Calculated properties

Cu self-diffusion along the Σ9 (221)[1-10] symmetric tilt grain boundary in fcc Cu
functional: r²SCAN
remark: this method missed its lab check
E$_a$ along [1-10], with any defect formation energy included: 0.94 eV
E$_a$ along [11-4], with any defect formation energy included: 0.94 eV
change in diffusion activation energy from bulk to boundary (direction of lowest activation energy): -1.03 eV